First-principles data

Calculations on In₂SbI in P6₃mc, No. 186 (-1% (0001) biaxial strain) with PBE+D3(BJ) yield a strain normal to the (0001) plane of 0.591 %.